Calculated properties

a mean-field microkinetic model on optB88-vdW//rev-vdW-DF2 (worse than guessing on published processes) gives a thermal Mo(N(CH<sub>3</sub>)<sub>2</sub>)4/Si<sub>3</sub>H<sub>8</sub> ALD process for MoSi<sub>2</sub> on the Si-terminated (112) face of tetragonal MoSi<sub>2</sub> (doses: 10 Pa for 2 s then 100 Pa for 10 s, with 5 s purges) (remark: this model missed its lab check; growth from the precursor alone may be false; the model has no sink for the precursor's carbon, so any that stays limits growth; saturation is unsure, as dense layers rebuild the surface; unlimited, CVD-like growth from an endless supply of gas, with solid Mo2C favoured) a net areal density of Mo atoms added per cycle at 400 °C of 6000 atoms/nm² and a net areal density of Si atoms added per cycle at 400 °C of 12000 atoms/nm².

a mean-field microkinetic model on rev-vdW-DF2 (worse than guessing on published processes) predicts that the thermal ALD cycle MoBr<sub>4</sub> → purge → SiH<sub>3</sub>CH<sub>3</sub> → purge for Mo<sub>5</sub>Si<sub>3</sub> on the Si-terminated (110) surface of Mo<sub>5</sub>Si<sub>3</sub> (doses: 10 Pa for 2 s then 100 Pa for 10 s, with 5 s purges) (remark: this model missed its lab check; growth from the precursor alone may be false; some by-products' volatility is assumed; saturation is unsure, as dense layers rebuild the surface; no growth of Mo5Si3, with solid C favoured; that may be false, as this functional puts deposition too far uphill) has a net areal density of Mo atoms added per cycle at 100 °C of 0.00 atoms/nm², a net areal density of Si atoms added per cycle at 100 °C of 0.00 atoms/nm², a net areal density of Mo atoms added per cycle at 200 °C of 0.00 atoms/nm², a net areal density of Si atoms added per cycle at 200 °C of 0.020 atoms/nm², a net areal density of Mo atoms added per cycle at 300 °C of 0.00 atoms/nm² and a net areal density of Si atoms added per cycle at 300 °C of 0.00 atoms/nm².

a mean-field microkinetic model on optB88-vdW//rev-vdW-DF2 (worse than guessing on published processes) gives thermal ALD of Mo on Mo(111) from MoF6, then B2H6 (doses: 10 Pa for 2 s then 100 Pa for 10 s, with 5 s purges) (remark: this model missed its lab check; saturation is unsure, as dense layers rebuild the surface; etching; that may be false, as this functional puts deposition too far uphill) a net areal density of Mo atoms added per cycle at 200 °C of -3.9 atoms/nm², a net areal density of Mo atoms added per cycle at 300 °C of -2.9 atoms/nm² and a net areal density of Mo atoms added per cycle at 400 °C of -3.6 atoms/nm².